| Crystal | Symmetry | Theory | Remark | ΔE_mix vs. Fm-3m Li2O and Fm-3m Ag2O [meV/atom] |
|---|---|---|---|---|
| LiAg3O2 | Pn-3m | r2SCAN | doubtful: the cell and its end members may not have kept one structure | 140.1 |